Simulation summary

Compound	Space group	Case	Functional	Remark	Result
Sn on Zn's site near the interface of amorphous Al2O3 on amorphous InGaZn4O7	-	2.7 Å into the amorphous InGaZn4O7 from interface 2, at a site bonded to 4 O	HISS	one site in one model; one charge is only metastable; the glass itself may hold the carrier; the same calculation in HSE06 missed its lab check	+2/+1 trap level above the valence band edge of amorphous InGaZn<sub>4</sub>O<sub>7</sub> 3.80 eV
a-Al<sub>2</sub>O<sub>3</sub> (7.2 OH/nm²)	-	C atom (in a molecule with no bond to the surface; bonded to O and Ru; one of 3 alike) of intact adsorbed tricarbonyl(1,3-cyclohexadiene)ruthenium, coverage = 0.90/nm2	PBEsol ΔSCF on r²SCAN+rVV10 geometries	its lab check passed, but had no case like this; one small patch, and a learned potential made the glass; the surface is metastable, as it has a lower form	binding energy E<sub>b</sub> of the carbon 1s level with respect to the vacuum level of the surface without adsorbates (calibrated to one measured line) 292.72 eV
otherwise H-terminated Ge(110)	-	reaction PH2* + H* → PH* + H2(g) (elimination from an adsorbed fragment; the group's H leaves with the other site's H) at two bonded surface atoms (Ge-PH2 and Ge-H), surface cell area 1.36 nm²	rev-vdW-DF2//r²SCAN+rVV10	not checked against measurements	activation energy 1.73 eV; overall energy barrier including desorption (largest rise from any state to a later one) 1.85 eV
a bilayer of α-In2Se3-type In2Te3 (fourfold side down) on α-In2Se3-type In2Te3 (fourfold side up) in AcBbA BcCaB stacking	-	sites lettered from the bottom, anions in capitals	optB86b-vdW	not checked against measurements; a layer's own planes slip at some shifts, so it may keep its form only by symmetry	potential step (top vacuum minus bottom vacuum) -43.2 mV; rigid-layer shear mode frequency 11.3 cm^-1; out-of-plane rigid-layer mode frequency 18.4 cm^-1; site-averaged interlayer electrostatic potential difference φ<sub>upper</sub> − φ<sub>lower</sub> -44.4 mV
non-crystalline In-Zn oxide of metal composition In:Zn = 2:1	-	Zn atom (bonded to 4 O; 3.48 Å from the defect) at an O vacancy (charge +2; the missing O was bonded to 4 In; nearest metals In at 2.4 Å, In at 2.5 Å, In at 2.5 Å, In at 2.7 Å and Zn at 3.5 Å)	LAK on r²SCAN geometries	such values missed their lab check; a learned potential made the glass	⁶⁷Zn NMR quadrupolar coupling parameter C_Q 29.6 MHz
wurtzite Al<sub>0.67</sub>Sc<sub>0.33</sub>N co-doped with Ca (2.08% of cation sites) and Si (2.08% of cation sites)	-	zero stress, one Al<sub>30</sub>Sc<sub>16</sub>SiCaN<sub>48</sub> SQS supercell, best unconstrained minimum-energy path found for switching 48 f.u.	HSE06 on r²SCAN+rVV10 geometries	-	calculated band-gap energy (at the transition state) 4.1 eV
monoclinic ZrO2	P21/c	Hf on Zr's site next to interstitial O, charge -1, spin 1/2, about C1 symmetry, nucleus: Zr with 8 O at 2.07 to 2.36 Å, 2.21 Å from the atom with the most spin	DD-PBE0 on HSE06 geometries	this charge is never the stable one	⁹¹Zr quadrupole coupling constant C<sub>Q</sub> 16.1 MHz; net unpaired spin inside the atomic Voronoi polyhedron -0.014 electrons
ferroelectric NbLiO<sub>3</sub>	R3c	Cd<sub>Nb</sub>, optimal growth conditions for doping, Cd at -1.44 eV and Nb at -7.72 eV on a chemical-potential scale where the pure elements are 0	r²SCAN with HSE06 band edges + a polaron self-interaction correction	not checked against measurements	defect formation energy ΔH<sub>D</sub>,q (q = -2, E<sub>F</sub> = E<sub>V</sub>) 8.33 eV
non-crystalline In-Zn oxide of metal composition In:Zn = 1:3	-	12 O atoms (those within 4 Å of the defect) at interstitial H (charge -1; as H on metal; nearest metals Zn at 1.6 Å, In at 1.9 Å, Zn at 2.7 Å, Zn at 3.0 Å and Zn at 3.1 Å)	DFT-r2SCAN	not checked against measurements; a learned potential made the glass; usually not the lowest form at this charge; without the cell's charged background, about 0.2 eV higher per unit of positive charge	site-averaged initial-state O 1s CLBE shift relative to the same sites without the defect -0.12 eV
BAs	F-43m	under uniaxial tension along [210], all other stress components relaxed	DFT-r2SCAN	on a k-mesh that may miss the band edges	calculated energy gap E<sub>g</sub> at tensile strain ε = 0% 1.37 eV; calculated energy gap E<sub>g</sub> at tensile strain ε = 1% 1.26 eV; calculated energy gap E<sub>g</sub> at tensile strain ε = 2.5% 1.10 eV; calculated energy gap E<sub>g</sub> at tensile strain ε = 5% 0.81 eV; calculated energy gap E<sub>g</sub> at tensile strain ε = 7.5% 0.50 eV; calculated energy gap E<sub>g</sub> at tensile strain ε = 10% 0.19 eV
zinc-blende InP	F-43m	P on In's site, charge +1, spin 1/2, about C3v symmetry, nucleus: In with 4 P at 2.54 to 2.65 Å, 4.8 Å from the atom with the most spin, mean of 6 alike	PBEsol on HSE06 geometries	its structure isn't quite that of the measured centre; the isotropic part lacks core polarization	indium-115 isotropic HFC constant -8.89 MHz; b(¹¹⁵In) (A∥ = a + 2b) -0.72 MHz
cubic Y<sub>2</sub>O<sub>3</sub>	-	(Ca<sub>Y</sub> + H<sub>i</sub>) complex, charge -1, spin 1/2, on the Y site with 6 O at a mean 2.28 Å, about C1 symmetry, nucleus: O with 4 Y at 2.26 to 2.31 Å and 1 H at 2.51 Å, 2.51 Å from the atom with the most spin	r²SCAN on HSE06 geometries	this charge is never the stable one	eQV_zz/h at the ¹⁷O nucleus -0.92 MHz; net unpaired spin inside the atomic Voronoi polyhedron 0.053 electrons
Ta(CH<sub>3</sub>O)<sub>4</sub>N* + H* → Ta(CH<sub>3</sub>O)<sub>3</sub>N* + CH<sub>3</sub>OH* on the N-terminated ε-TaN(10-11) surface	-	-	r²SCAN+rVV10//rev-vdW-DF2	this method puts whole depositions too far uphill	reaction energy with each species adsorbed separately 0.69 eV
polar o-ZrO<sub>2</sub> with 6.25% of the cations replaced by Ga and 1.56% of the O sites left vacant as compensation	-	polar-phase (001) in-plane lattice, ε<sub>∥</sub> = -3%, this phase in its lowest-energy epitaxial orientation, single quasirandom Zr<sub>30</sub>Ga<sub>2</sub>O<sub>63</sub> supercell	DFT-PBEsol	not checked against measurements	energy difference from the polar Pca2_1 film, E − E<sub>film</sub>(Pca2_1) -54.5 meV per formula unit
Q³ α-cristobalite SiO<sub>2</sub>(101) surface (4.9 SiOH nm⁻²)	-	gain peak (mostly the O-H stretch of hydrogen-bonded OH bonded to Si; the higher in wavenumber of 2 such) in the infrared difference spectrum (after less before, reacting groups only, field normal to the surface, 20 cm-1 line width) of the step O-H* + SiMe3(OEt) → O-SiMe2(OEt)* + CH4, 1.6 nm² supercell	r²SCAN+rVV10	not checked against measurements; the product may have lower forms	increase in infrared intensity per cell (equivalent single line of the same height) 200 km/mol
Al<sub>2</sub>Pt	Fm-3m	bismuth diffusion by exchange with a vacancy, substitutional on the Al site, paired with an Al vacancy, chemical potentials limited by the elemental phases or spontaneous vacancy formation, competing compounds neglected	PBEsol on r²SCAN geometries	the same calculation in r2SCAN missed its lab check; diffusion in real samples may be far faster	diffusion activation energy at the equilibrium vacancy concentration under Pt-rich conditions 1.67 eV; diffusion activation energy at the equilibrium vacancy concentration under Al-rich conditions 2.97 eV
hydrogen interstitial (H_i) in a-In-Si-Zn-O with In:Si:Zn = 3:1:2	-	145-atom cell, configuration 5	DFT-r2SCAN	a learned potential made the glass; not checked against measurements; the RPA puts such levels lower in energy	(+1/-1) transition level below the conduction band minimum (most stable site for each charge state, hydride only for charge -1) -0.93 eV; E<sub>C</sub> − ε(+1/-1) with each charge state at its lowest-energy site -0.66 eV
amorphous In-Ga-Zn-O (In:Ga:Zn = 3:2:1)	-	Ga atom (bonded to 4 O; 2.80 Å from the defect) at an O vacancy holding one H (charge +1; as H on metal; the missing O was bonded to 1 In, 2 Ga and 1 Zn; nearest metals Ga at 1.8 Å, In at 2.0 Å, Ga at 2.6 Å, Zn at 3.1 Å and Ga at 3.2 Å)	HSE06 on r²SCAN geometries	such values missed their lab check; a learned potential made the glass	⁷¹Ga NMR quadrupolar coupling parameter C_Q 9.6 MHz
amorphous In-Ga oxide (In:Ga = 1:5)	-	O atom (bonded to 1 In and 2 Ga at 1.82 to 2.13 Å), defect-free, quenched sample 6	HSE06 on r²SCAN geometries	such values missed their lab check; a learned potential made the glass	¹⁷O quadrupolar coupling constant C_Q 5.73 MHz
uncovered (0001) face of cobalt	-	surface Co atom (bonded to 9 Co, and to F of the adsorbate; 0.1 Å above the adsorbate-free surface's top heavy atom; one of 3 alike) beside adsorbed atomic F, coverage = 1.19/nm2	PBEsol ΔSCF on r²SCAN+rVV10 geometries	its lab check passed, but had no case like this; its calibration, in a metal, may not carry over; about the mean of a spin-split line	BE(Co 2p3/2) relative to the Fermi edge with single-line experimental calibration 778.15 eV
non-crystalline Ga-Zn oxide of metal composition Ga:Zn = 1:1	-	O atom (bonded to 3 Ga; 2.97 Å from the defect) at an O vacancy holding one H (charge +1; as H on metal; the missing O was bonded to 1 Ga and 2 Zn; nearest metals Zn at 1.6 Å, Zn at 1.9 Å, Ga at 2.8 Å, Ga at 3.2 Å and Ga at 3.4 Å)	DFT-r2SCAN	such values missed their lab check; a learned potential made the glass; includes a lasting rearrangement of the glass	¹⁷O quadrupolar coupling constant C_Q 4.79 MHz; asymmetry η<sub>Q</sub> of the quadrupole coupling tensor 0.35
wurtzite AlN co-doped with Mg (25% of cation sites) and Ta (12.5% of cation sites)	-	(0001) epitaxial film, -3% biaxial strain, alloy modeled by one Al<sub>30</sub>Mg<sub>12</sub>Ta<sub>6</sub>N<sub>48</sub> SQS, polarization reversal of 48 formula units along the lowest path found without constraints	HSE06 on r²SCAN+rVV10 geometries	-	calculated band-gap energy (at the transition state) 2.2 eV
HfO<sub>2</sub>	Pca2<sub>1</sub>	(Mg<sub>Hf</sub> + Ta<sub>Hf</sub>) complex, charge 0, spin 1/2, about C1 symmetry, nucleus: O with 2 Hf at 1.99 to 2.08 Å and 1 Mg at 2.14 Å, 2.66 Å from the atom with the most spin	PBEsol on HSE06 geometries	this charge is never the stable one; the electron may be partly the host's own	a<sub>iso</sub>(¹⁷O) -5.50 MHz; A<sub>dip</sub>(¹⁷O) (A∥ = A<sub>iso</sub> + 2A_dip) -14.6 MHz; eQV_zz/h at the ¹⁷O nucleus -0.31 MHz; net unpaired spin inside the atomic Voronoi polyhedron 0.094 electrons
an O dangling bond (backed by two Hf) near the interface of amorphous HfO2 on monolayer WS2	-	1.5 Å into the amorphous HfO2 from interface 2	TASK	one site in one model; shallow levels aren't counted	energetically favoured defect charge q throughout the energy gap of single-layer WS<sub>2</sub> -1 e
diamond cubic Si	-	W<sub>Si</sub>, q = -1, S = 1/2, n<sub>def</sub> = 1 × 10²⁰ cm⁻³, no scattering by free electrons or holes	r²SCAN + T-matrix and Boltzmann transport	this method missed its lab check on dopants that give free carriers; leaves out scattering by the defect's spin or reorientation; sensitive to a small gap between the defect's levels	drop in κ<sub>lat</sub> at T = 300 K 67 %; thermal resistivity increment ΔW (300 K) 12 m K/kW
low-density amorphous InGaZnO<sub>4</sub> (4.75 g/cm³)	-	O atom (of a hydroxyl; neighbours Zn at 1.98 Å (which has 4 O), Zn at 2.10 Å (3 O), In at 2.44 Å (5 O); H at 0.976 Å; 0.98 Å from the defect) at two interstitial H from a split H2 (charge 0; as one H on metal and a hydroxyl; the metals nearest to either H are In at 1.7 Å, Zn at 2.4 Å, Zn at 2.4 Å, In at 2.8 Å and Zn at 3.4 Å)	r²SCAN ΔSCF	a learned potential made the glass; the structure isn't a minimum in HSE06	oxygen 1s core-level binding energy minus its mean value in the film without defects 1.75 eV
an O vacancy near the interface of orthorhombic Hf0.5Zr0.5O2(100) on amorphous SiO2	-	5.0 Å into the amorphous SiO2 from interface 1, total charge 0, reaction: Si-Si + HF → Si-F + H-Si	r²SCAN+rVV10	one path at one site in one model; may include a change elsewhere in the stack; not checked against measurements	E<sub>a</sub> (forward) 1.25 eV; barrier height for the reverse reaction 3.08 eV; energy of reaction (final minus initial state) -1.82 eV
amorphous In-Ga-Zn-O (In:Ga:Zn = 2:1:3)	-	Ga atom (bonded to 4 O; 2.48 Å from the defect) at interstitial H (charge -1; as H on metal; nearest metals Zn at 1.6 Å, Zn at 1.7 Å, Ga at 2.5 Å, Zn at 2.5 Å and Ga at 3.0 Å)	HSE06 on r²SCAN geometries	such values missed their lab check; a learned potential made the glass; usually not the lowest form at this charge	⁷¹Ga NMR quadrupolar coupling parameter C_Q 16.3 MHz
4H-SiC	P6<sub>3</sub>mc	(As<sub>Si</sub> + V<sub>Si</sub>) complex, Si(k) and Si(k) sites, total magnetization 2 μ_B (q = -1) and 1 μ_B (q = -2)	HISS + one-dimensional multiphonon theory with HSE06 coupling	the spin is unsure; from an extrapolated curve; such values missed their lab check badly, and real capture can be far faster	direct multiphonon-emission cross section for conduction-band electron capture at 300 K, q = -1 2e-20 cm²
ZnS(110) (B3 structure) with a partially dissociated H<sub>2</sub>S layer (1:1 with surface Zn, one-third present as SH + H)	-	band of the symmetric S-H stretch of hydrogen-bonded SH2 bonded to Zn (one mode per cell) at the reacting site after the step S-H* + MoO2Cl2 → S-MoO2Cl* + HCl, 1.2 nm² supercell	rev-vdW-DF2	not checked against measurements; the product may have lower forms	IR intensity per cell with the field normal to the surface 7.1 km/mol
amorphous In-Ga-Zn-O (In:Ga:Zn = 4:2:3)	-	O atom (neighbours Ga at 1.88 Å (which has 4 O), Ga at 1.91 Å (4 O), In at 2.19 Å (4 O); 2.44 Å from the defect) at an O vacancy holding one H (charge 0; as H on metal; the missing O was bonded to 3 In; nearest metals In at 2.1 Å, In at 2.2 Å, In at 2.3 Å, Ga at 3.0 Å and Zn at 3.4 Å)	DFT-r2SCAN	not checked against measurements; a learned potential made the glass; it may ionize in a larger cell; this form is never the stable one in HSE06	¹⁷O isotropic hyperfine coupling constant -100 MHz; smallest-magnitude principal value of the ¹⁷O hyperfine tensor -90.0 MHz; principal ¹⁷O hyperfine coupling constant of intermediate magnitude -91.0 MHz; largest-magnitude ¹⁷O A-tensor principal component -118 MHz
amorphous In-Ga-Zn-O (In:Ga:Zn = 1:3:6)	-	O atom (neighbours Ga at 1.84 Å (which has 4 O), Zn at 1.96 Å (3 O), Zn at 2.09 Å (5 O), Zn at 2.23 Å (4 O); 2.83 Å from the defect) at an O vacancy holding one H (charge +1; as H on metal; the missing O was bonded to 1 Ga and 3 Zn; nearest metals Ga at 1.8 Å, Zn at 2.0 Å, Zn at 2.3 Å, Zn at 2.8 Å and Ga at 3.4 Å)	HSE06 on r²SCAN geometries	such values missed their lab check; a learned potential made the glass	¹⁷O quadrupolar coupling constant C_Q -3.82 MHz; asymmetry η<sub>Q</sub> of the quadrupole coupling tensor 0.56